Computed values

Formula; Symmetry; Theory; Result
K4Pa3TaN8; R-3m; DFT-r2SCAN; "m_h (∥ ab) 0.62 m_e; effective hole mass along the crystallographic c axis 3.9 m_e"
monoclinic Zr₂NpNa₃N₆; C2/m; DFT-r2SCAN; "hole effective mass at 15° from the normal to the bc plane 1.9 m_e; hole effective mass along [010] 2.0 m_e; valence-band hole effective mass at an angle of 15° to c 3.7 m_e"
orthorhombic SnSr₂Se₃F₂; Pnma; DFT-r2SCAN; "effective hole mass along the crystallographic c axis 1.2 m_e; hole effective mass along [100] 1.6 m_e; hole effective mass along [010] 32 m_e"
rhombohedral BaNi₂As₂O₈; R3̄; r²SCAN+U; "m_h (∥ ab) 6.8 m_e; effective hole mass along the crystallographic c axis 5.5 m_e"